zinc-blende AlP in F-43m, cubic, Sb atom occupying an Al lattice site, in the q = +2 charge state / r2SCAN + T-matrix (remark: not checked against measurements; the defect's scattering is probably a little low; a charged defect's resonance can depend on the cell's size) / lowest resonant phonon-scattering frequency, sharp or broad, from the scattering phase shifts: 2.9 THz
4H-SiC, Al atom occupying a Si lattice site next to an O atom occupying a C lattice site, 4H polytype, charge +1, on the Si site with 4 C at 1.88 to 1.89 Å and the C site with 4 Si at 1.88 to 1.90 Å, atom: C with 3 Si at 1.84 to 1.87 Å and 1 Al at 1.94 Å, 1.9 Å from the defect / r2SCAN ΔSCF (remark: such values missed their lab check) / ΔE_B(C 1s) relative to the same site in the perfect lattice: -0.19 eV / C 1s BE shift referenced to the mean over C sites in the pristine host: -0.21 eV / C 1s BE shift due to initial-state effects, relative to the same lattice site in the pristine bulk: -0.22 eV / ΔE_B(C 1s) due to final-state effects (vs. the same site in the pristine host): 0.03 eV
reaction of HCl with Ge(OH)₂(GeH₃)(OGeH₃) in water to give GeH₃(OH) and GeCl(OH)₂(GeH₃), undissociated solutes at 1 mol L⁻¹ in pure water, no explicit solvent molecules / ωB97M-V/C-PCM//B3LYP-D4 (remark: checked against only a few measurements) / Δ_rG(25 °C): -33.8 kJ mol⁻¹
gas-phase reaction Ru(C2H5)Cp(CO)2 + Si(NH2)(OSiH3)3 → Ru(NH2)Cp(CO)2 + Si(OSiH3)3(CH2CH3), second reactant: a molecular model of an amino group on oxide; surface modeled: silicon oxynitride / PW6B95-D3(BJ)//ωB97X-D3(BJ) (remark: not checked against measurements; part of the path wasn't followed, so the barrier may be higher) / Δ‡H at 298 K (singlet PES, referenced to separated reactants): 225.1 kJ mol⁻¹